DFT results

FeMn₃Ti₄ (space group #123), +3% (100) biaxial strain, out-of-plane dimension fixed; PBEsol; D(E) averaged from about 0.2 eV below to about 0.2 eV above E_F: 1.005 states/eV per atom; E_strain: 30.76 meV/atom; ⟨σ_∥⟩ (tension positive): 12.51 GPa
CrMoN₃Zr (space group #44); HSE06; D(E) averaged from about 0.2 eV below to about 0.2 eV above E_F: 0.413 states/eV per atom
Ru₈V (space group #139), in the VNi₈ lattice; r2SCAN; D(E) averaged from about 0.2 eV below to about 0.2 eV above E_F: 0.795 states/eV per atom
CrP2Se6 (space group R3), +1.5% biaxial strain in the (0001) plane; rev-vdW-DF2; D(E) averaged from about 0.2 eV below to about 0.2 eV above E_F: 0.482 states/eV per atom; near-E_F spin polarization: 93.69 %; largest on-site spin moment: 2.429 μ_B; E_strain: 2.546 meV/atom; ⟨σ_∥⟩ (tension positive): 1.107 GPa
EuAg2Si2 (space group I4/mmm), +0.8% biaxial strain in the (110) plane; r2SCAN; D(E) averaged from about 0.2 eV below to about 0.2 eV above E_F: 1.008 states/eV per atom; near-E_F spin polarization: 73.82 %; largest on-site spin moment: 6.408 μ_B
Ni2Ge (space group P63/mmc), +0.8% uniaxial strain along [11-20]; LDA; D(E) averaged from about 0.2 eV below to about 0.2 eV above E_F: 0.620 states/eV per atom
Ge₂W (space group #139), +2.4% (110) biaxial strain, out-of-plane dimension fixed; HSE12s; D(E) averaged from about 0.2 eV below to about 0.2 eV above E_F: 0.147 states/eV per atom; E_strain: 26.72 meV/atom; ⟨σ_∥⟩ (tension positive): 11.21 GPa
HfZrAg (space group I4mm); PBEsol; D(E) averaged from about 0.2 eV below to about 0.2 eV above E_F: 0.516 states/eV per atom; average v_F: 4.414 10⁵ m/s; G_VRH: 49.59 GPa; Hill Young's modulus E_H: 130.6 GPa; ΔE relative to P4/nmm: -2.32 meV/atom; Poisson's ratio ν_H in the Hill approximation: 0.317